Computed values

SrCaPd2P2 in P-3m1 / r2SCAN meta-GGA / Drude plasma energy ħΩ_p 5.04 eV / RMS Fermi velocity 6.29 ×10⁵ m/s / figure of merit ρ0λ 15.4 ×10⁻¹⁶ Ω m² / ωp,min 0.97 eV / largest intraband plasma frequency 6.14 eV / ρ0λ along the best axis 10.8 ×10⁻¹⁶ Ω m²
CrLi2S6Zr2 in C2/m / r2SCAN meta-GGA / average Bader charge of Li 0.91 e / average Bader charge of Cr 1.39 e / average Bader charge of Zr 2.09 e / average Bader charge of S -1.23 e
AuGaLa2Te5 in Cmc21 / r2SCAN+rVV10 shifted to the HSE06 gap / na(589 nm) 3.96 / n (E ∥ b, λ = 589 nm) 4.14 / nc(589 nm) 3.99
Ni3RhSi4 in Pm / r2SCAN meta-GGA / intensity reflection coefficient at 450 nm 47 % / intensity reflection coefficient at 550 nm 48 % / intensity reflection coefficient at 633 nm 48 % / intensity reflection coefficient at 650 nm 47 %
AsCuO5Zn in Pnnm / r2SCAN meta-GGA / atomic volume 13.3 Å³ per atom
Ag2Cl6IrTl in R-3 / r2SCAN+rVV10 / zz component of the Tl electric-field-gradient tensor in its principal axis system -10.9 ×10²¹ V/m² / thallium electric field gradient (EFG) asymmetry parameter 0.00 / zz component of the Ag electric-field-gradient tensor in its principal axis system 4.36 ×10²¹ V/m² / silver electric field gradient (EFG) asymmetry parameter 0.00 / zz component of the Cl electric-field-gradient tensor in its principal axis system 16.3 ×10²¹ V/m² / chlorine electric field gradient (EFG) asymmetry parameter 0.14
Al8Au4GeLa in I4/mmm / r2SCAN meta-GGA / imaginary part of the interband dielectric function at 3 eV 17 / imaginary part of the interband dielectric function at 5 eV 7.3
AgCl6K2Yb in R-3m / r2SCAN+rVV10 / atomic volume 28.3 Å³ per atom
Al3Ni2Pd in P4/mmm / r2SCAN meta-GGA / wavelength at the reflectance minimum 580 nm / reflectance at the dip 28 %
GaSb4F13 in I-4 / r2SCAN meta-GGA / formation energy per atom -2.38 eV atom⁻¹
SrCaRhCu in Amm2 / r2SCAN meta-GGA (remark: metallic, and in good metals electrons carry most of the heat) / ratio of bulk modulus to shear modulus 1.93 / longitudinal acoustic velocity 3.69 km s⁻¹ / S-wave velocity VS 2.04 km s⁻¹ / mean sound velocity vm 2.28 km s⁻¹ / Debye temperature (ΘD) 233 K / κph,min 0.51 W/m-K
KO8RhS2 in C2/m / r2SCAN meta-GGA / O 2p electron count per atom (filled states) 4.9 / occupied O 2p band center relative to the valence band maximum -4.28 eV
Ir3Mn2Ni3 in Pmmm / r2SCAN meta-GGA / real dielectric function ε1(633 nm) -6.0 / imaginary part of the dielectric constant at a wavelength of 633 nm 34
Tl2NiPdCl6 in Fm-3m / r2SCAN+U / m*_DOS (electrons) 0.70 mₑ / conduction-band effective DOS at 300 K 1.5e+19 cm^-3 / energy difference from the first conduction band to the next with the same spin 1.39 eV / spin splitting between the conduction band edges 1.51 eV / hole effective mass mp* 0.97 mₑ / hole density-of-states effective mass 4.3 mₑ
C2H6O2N4 in P21/c / r2SCAN+rVV10 / conduction-band effective mass 2.30 mₑ
Ca3Pt4Zn4 in Immm / r2SCAN meta-GGA / absorption cross section per unit volume of a small sphere in water from 400 to 700 nm 18 μm²/μm³ / absorption cross section per unit volume of a small sphere in water from 700 to 1350 nm 5.2 μm²/μm³
CoLa2Sr in R-3m / r2SCAN meta-GGA / modulus of rigidity (G) 7.1 GPa / E-modulus 19.2 GPa / ν 0.35 / density 4.74 g cm⁻³ / bulk modulus of elasticity 20.9 GPa / universal anisotropy index (5G_V/GR + KV/KR − 6) 1.8
C20H16ClNO in P-1 / r2SCAN+rVV10 / minimum hydrogen–nitrogen bond distance d_min 1.01 Å / minimum carbon–hydrogen bond distance d_min 1.08 Å / minimum carbon–oxygen bond distance d_min 1.22 Å / minimum carbon–nitrogen bond distance d_min 1.37 Å / minimum C–C interatomic distance 1.38 Å / minimum carbon–chlorine bond distance d_min 1.74 Å
CoInPaS3 in Cmcm / r2SCAN meta-GGA / formation energy per atom -1.12 eV atom⁻¹
Cs2GeTe3 in C2/m / r2SCAN+rVV10 / zz component of the Ge electric-field-gradient tensor in its principal axis system -6.97 ×10²¹ V/m² / germanium electric field gradient (EFG) asymmetry parameter 0.75 / Ge NQCC (absolute value) 33.0 MHz / highest Ge NQR frequency 5.25 MHz
EuMg2 in P63/mmc / r2SCAN meta-GGA / absorption cross section per unit volume of a small sphere in water from 400 to 700 nm 29 μm²/μm³ / absorption cross section per unit volume of a small sphere in water from 700 to 1350 nm 4.3 μm²/μm³
Cl8Cs3Pa in I-42m / r2SCAN+rVV10 / atomic volume 34.6 Å³ per atom
CuLa4Pd in P4/mcc / r2SCAN meta-GGA / log-log slope of magnetic moment versus volume 1.52 / bulk modulus of elasticity 42.4 GPa
Cu3Zn9Zr2 in Cmcm / r2SCAN meta-GGA / DOS at the Fermi level 0.44 per eV per atom